First-principles data

Compound & Symmetry & System & Functional & Remark & Result \\
\hline
PdNi$_5$PtGe$_4$ & P3m1 & - & HSE & - & density of states within about 0.4 eV of the Fermi level 0.357 states/eV per atom \\
Sc2RuCo & P4/mmm & - & r²SCAN & - & density of states within about 0.4 eV of the Fermi level 0.568 states/eV per atom \\
Y4ScS4 & I4/m & - & BEEF-vdW & - & density of states within about 0.4 eV of the Fermi level 0.595 states/eV per atom \\
Mn$_8$Co$_{10}$NiPd & I4/mmm & - & r²SCAN & - & density of states within about 0.4 eV of the Fermi level 0.842 states/eV per atom; spin polarisation near the Fermi level 10.32 %; largest spin moment on one atom 3.310 μB; energy of mixing from Mn4Co5Ni and Mn4Co5Pd in the P4/mmm structure 10.56 meV/atom \\
SrRuGe$_3$ & P6$_3$/mmc & neutral missing germanium atom, 30-atom cell & r²SCAN+SOC & doubtful: the average over energy may be far from the value at the Fermi level itself, and can even change the other way & density of states within about 0.4 eV of the Fermi level 0.358 states/eV per atom \\
Mg4AuCu & I422 & neutral Mg-on-Cu antisite, 48-atom cell & HSE & - & density of states within about 0.4 eV of the Fermi level 0.299 states/eV per atom \\
TaV2Ga & P4/mmm & - & OFR2 & - & density of states within about 0.4 eV of the Fermi level 0.842 states/eV per atom \\
PdNiSb$_4$ & P2$_1$/c & - & r²SCAN & - & density of states within about 0.4 eV of the Fermi level 0.363 states/eV per atom \\
Ca$_2$AgGa$_3$Ge$_4$ & P$\bar{4}$m2 & substitutional copper impurity at the silver site, 25% Cu & HSE & - & density of states within about 0.4 eV of the Fermi level 0.237 states/eV per atom \\
Ba$_2$CuGa$_7$ & Cmm2 & substitutional germanium impurity at the gallium site (site 1 of 5), 1 in 21 & GGA-PBEsol & doubtful & density of states within about 0.4 eV of the Fermi level 0.334 states/eV per atom \\
Ca$_2$Pt$_3$Cu & R$\bar{3}$m & - & HSE & - & density of states within about 0.4 eV of the Fermi level 0.385 states/eV per atom; shear modulus (Hill average) 50.95 GPa; Young's modulus (Hill average) 133.9 GPa; elastic constant C11 209.3 GPa; elastic constant C12 94.63 GPa; elastic constant C13 69.13 GPa \\
Ag$_3$Br$_2$Cl$_2$ & P$\bar{1}$ & - & r²SCAN+SOC & - & density of states within about 0.4 eV of the Fermi level 0.392 states/eV per atom \\
AgCuZn2 & I-4m2 & neutral Cu-on-Ag antisite, 36-atom cell & GGA-PBEsol & - & density of states within about 0.4 eV of the Fermi level 0.229 states/eV per atom \\
TiS (titanium(II) sulfide) & P6$_3$/mmc & substitutional antimony impurity at the titanium site, 1 in 18 & rMS-RPBEl & - & density of states within about 0.4 eV of the Fermi level 0.604 states/eV per atom \\
CaRuFeP$_2$ & I$\bar{4}$m2 & substitutional arsenic impurity at the phosphorus site, 1 in 10 & r²SCAN+rVV10 & - & density of states within about 0.4 eV of the Fermi level 0.395 states/eV per atom \\
B20 nickel monosilicide & - & substitutional tin impurity at the silicon site, 25% Sn & vdW-DF3-opt2 & - & density of states within about 0.4 eV of the Fermi level 0.429 states/eV per atom \\
Zr2Co3Si5 & C2/c & neutral Si-on-Co antisite (5-fold site), 40-atom cell & HSE & - & density of states within about 0.4 eV of the Fermi level 0.216 states/eV per atom; spin polarisation near the Fermi level 4.78 %; net spin moment of the cell 2.119 μB; largest spin moment on one atom 0.775 μB \\
PtGe$_2$ (platinum digermanide) & Pnnm & (110) surface, 4.2 Å film & HSEsol & - & density of states within about 0.4 eV of the Fermi level 0.591 states/eV per atom \\
La$_2$Cu$_3$GaGe$_4$ & P$\bar{4}$m2 & - & DFT-LDA & - & density of states within about 0.4 eV of the Fermi level 0.268 states/eV per atom \\
Ag$_5$Zn$_2$Ga$_4$ & P$\bar{1}$ & neutral missing silver atom (site 3 of 3), 33-atom cell & r²SCAN & - & density of states within about 0.4 eV of the Fermi level 0.267 states/eV per atom \\
Ti$_3$Ta$_3$Ge$_4$ & Amm2 & - & OFR2 & - & density of states within about 0.4 eV of the Fermi level 0.391 states/eV per atom \\
Hf2Pd3In & P-3m1 & Mg substituting for In, 1 in 6 & r²SCAN+SOC & - & density of states within about 0.4 eV of the Fermi level 0.577 states/eV per atom \\
ZrIr$_3$B$_4$ & P6$_3$/m & substitutional carbon impurity at the boron site (6-fold site), 1 in 16 & r²SCAN+D3(BJ) & - & density of states within about 0.4 eV of the Fermi level 0.259 states/eV per atom \\
TaMo & P4mm & neutral nitrogen interstitial, 24-atom cell & WC & - & density of states within about 0.4 eV of the Fermi level 0.544 states/eV per atom \\
Pt$_5$Cu$_4$ & P1 & neutral missing platinum atom (site 5 of 5), 36-atom cell & MS0 & - & density of states within about 0.4 eV of the Fermi level 0.839 states/eV per atom \\
RuCo$_6$ & R$\bar{3}$m & - & BEEF-vdW & - & density of states within about 0.4 eV of the Fermi level 1.239 states/eV per atom; spin polarisation near the Fermi level -48.45 %; largest spin moment on one atom 1.665 μB \\
Hf$_2$Ti$_5$N$_7$ & R$\bar{3}$m & - & DFT-LDA & - & density of states within about 0.4 eV of the Fermi level 0.391 states/eV per atom \\
RuRh$_3$Al$_4$ & Pmmm & - & r²SCAN+D3(BJ) & - & density of states within about 0.4 eV of the Fermi level 0.175 states/eV per atom \\
MgY2Rh3 & P-3m1 & Pd substituting for Rh (next to 4 Mg and 4 Y), 1 in 18 & HSE & - & density of states within about 0.4 eV of the Fermi level 0.251 states/eV per atom \\
TiMo$_2$NbC$_4$ & P$\bar{1}$ & neutral niobium on the molybdenum site, 32-atom cell & HSE & - & density of states within about 0.4 eV of the Fermi level 0.226 states/eV per atom \\
Sc$_3$Pd$_2$NiSn$_3$ & P$\bar{6}$2m & neutral tin on the palladium site, 27-atom cell & HISS & - & density of states within about 0.4 eV of the Fermi level 0.331 states/eV per atom \\
CoAl4 & I4/mmm & Si substituting for Al (12-fold site), 1 in 36 & HISS & - & density of states within about 0.4 eV of the Fermi level 0.311 states/eV per atom \\